Simulation summary

transition-state theory on PBEsol with r2SCAN+rVV10's prefactor run on single Mo adatom on Cu(111) with Al in a quarter of its top layer (remark: not checked against measurements; the added element's arrangement is assumed) finished: single-path hopping rate in the most favourable direction at 25 °C = 4.5e+08 s⁻¹, single-path hopping rate in the most favourable direction at 100 °C = 2.2e+09 s⁻¹, single-path hopping rate in the most favourable direction at 250 °C = 1.4e+10 s⁻¹, single-path hopping rate in the most favourable direction at 400 °C = 3.8e+10 s⁻¹
transition-state theory on PBEsol with r2SCAN+rVV10's prefactor run on single Ru adatom on 3% biaxially tensile-strained Mo(110) (remark: not checked against measurements) finished: single-path hopping rate in the most favourable direction at 25 °C = 1.5 s⁻¹, single-path hopping rate in the most favourable direction at 100 °C = 400 s⁻¹, single-path hopping rate in the most favourable direction at 250 °C = 230000 s⁻¹, single-path hopping rate in the most favourable direction at 400 °C = 7.7e+06 s⁻¹
transition-state theory on PBEsol run on single Mo adatom on Ru(0001) with Cr in a quarter of its top layer (remark: not checked against measurements; the added element's arrangement is assumed) finished: single-path hopping rate in the most favourable direction at 25 °C = 3.9 s⁻¹, single-path hopping rate in the most favourable direction at 100 °C = 970 s⁻¹, single-path hopping rate in the most favourable direction at 250 °C = 520000 s⁻¹, single-path hopping rate in the most favourable direction at 400 °C = 1.7e+07 s⁻¹
transition-state theory on PBEsol with r2SCAN+rVV10's prefactor run on single Mo adatom on a single pseudomorphic layer of Pt on W(110) (remark: not checked against measurements; functionals disagree on its spin; the added element's arrangement is assumed) finished: single-path hopping rate in the most favourable direction at 25 °C = 1.5e-05 s⁻¹, single-path hopping rate in the most favourable direction at 100 °C = 0.049 s⁻¹, single-path hopping rate in the most favourable direction at 250 °C = 510 s⁻¹, single-path hopping rate in the most favourable direction at 400 °C = 85000 s⁻¹
transition-state theory on rev-vdW-DF2 with r2SCAN+rVV10's prefactor run on lone copper adatom on otherwise adsorbate-free β-Si₃N₄(0001) (remark: the same calculation in r2SCAN+rVV10 missed its lab check on barriers; the surface is metastable, as it has a lower form) finished: single-path hopping rate in the most favourable direction at 25 °C = 1400 s⁻¹, single-path hopping rate in the most favourable direction at 100 °C = 110000 s⁻¹, single-path hopping rate in the most favourable direction at 250 °C = 1.5e+07 s⁻¹, single-path hopping rate in the most favourable direction at 400 °C = 2.2e+08 s⁻¹